1. amorphous Al2O3 with OH (rearranged, 3.6 HCl adsorbed per nm²), 1.11 nm² surface cell: r2SCAN+rVV10 (remark: a rebuilt layer, which a real surface needn't reach; from a provisional projection; one patch of a glass that a learned potential made) mean ICOHP of the intact back bonds to O before the modification (surface Al bonded to 1 Cl of the added atoms) -5.38 eV, mean ICOHP of the intact back bonds to O after the modification (surface Al bonded to 1 Cl of the added atoms) -5.34 eV
2. hydroxylated bixbyite Y2O3(111), with 3.1 bridging OH per nm², after adsorbing 0.5 HF per nm², 1.94 nm² cell: r2SCAN+rVV10 (remark: from a provisional projection) mean ICOHP of the intact back bonds to O before the modification (surface Y bonded to 1 F of the added atoms) -3.33 eV, mean ICOHP of the intact back bonds to O after the modification (surface Y bonded to 1 F of the added atoms) -3.00 eV
3. (101)-oriented anatase-phase TiO2 with HCl adsorbed on its previously bare surface at an areal density of 0.9 nm⁻², 1.16 nm² surface cell: r2SCAN+rVV10 (remark: from a provisional projection) mean ICOHP of the intact back bonds to O before the modification (surface Ti bonded to 1 Cl of the added atoms) -4.78 eV, mean ICOHP of the intact back bonds to O after the modification (surface Ti bonded to 1 Cl of the added atoms) -3.95 eV
4. hydroxylated rutile SnO2(110), with 4.7 terminal OH and 4.7 bridging OH per nm², after adsorbing 1.6 HF per nm², 1.29 nm² surface cell: r2SCAN+rVV10 (remark: from a provisional projection; sensitive to the slab's thickness) mean ICOHP of the intact back bonds to O before the modification (surface Sn bonded to 1 F of the added atoms) -4.54 eV, mean ICOHP of the intact back bonds to O after the modification (surface Sn bonded to 1 F of the added atoms) -4.66 eV